Simulation summary

crystal, case, theory, remark, result
"OH-terminated α-cristobalite SiO2(101), 4.9 single SiOH/nm²", "reaction O-H* + Fe(acac)3 → O-Fe(acac)2* + Hacac (first ligand exchange), surface supercell of 1.63 nm²", HSE06-D3(BJ)//r²SCAN+rVV10, not checked against measurements, "adsorption energy before reaction, E(adsorbed) − E(separated) -1.39 eV; energy change on going from the separated reactants to the separated products -0.77 eV; energy of the separated products relative to the separated reactants, at the best site found -0.97 eV; E_rxn with the gaseous product still adsorbed, relative to the separated reactants -1.37 eV; desorption energy of the gas-phase product 0.60 eV"
amorphous Si3N4 with 4.3 NH2 and 4.3 NH per nm², "reaction NH2* + H2S → SH* + NH3 (surface group's replacement), simulation cell of area 1.16 nm²", r²SCAN+rVV10, not checked against measurements; one patch of a glass that a learned potential made, E(pre-reaction complex) − E(surface) − E(gas-phase reactant) -0.54 eV; E(separated products) − E(separated reactants) at the best site found -0.18 eV
fluorine-passivated Ge(100)-2×1 surface with one fluorine atom on each dimer atom, "etch step (*Ge)2(*GeF)GeF + H2O(g) → (*Ge)2GeF(OH) + *GeHF (H2O breaking the Ge-Ge dimer bond), in-plane cell area of 1.28 nm²", RPBE//r²SCAN+rVV10, not checked against measurements, E_ads = E(surface + reactant) − E(surface) − E(reactant) -0.17 eV; reaction energy ΔE_r (product relative to isolated reactants) 0.07 eV
H-terminated Si(111), "reaction GeH3(g) + H* → GeH4(g) (abstraction by a radical) at a surface Si atom, surface supercell of 1.15 nm²", HSE06-D3(BJ)//r²SCAN+rVV10 with a ωB97M-V cluster correction, not checked against measurements, "adsorption energy before reaction, E(adsorbed) − E(separated) -0.28 eV; energy change on going from the separated reactants to the separated products -0.20 eV; E_rxn with the gaseous product still adsorbed, relative to the separated reactants -0.41 eV; desorption energy of the gas-phase product 0.21 eV"
"fluorinated alpha-Al2O3(0001), 10.2 F/nm²", "ligand transfer F* + TiCl4 → Cl* + TiFCl3, which hands Cl to a top Al atom (originally bonded to 2 O and 2 F; already with 2 Cl in place of as many F), cell area 1.37 nm²", r²SCAN+rVV10, not checked against measurements; the starting surface has a lower form, E_ads of the reactant prior to reaction (more negative = stronger binding) -0.85 eV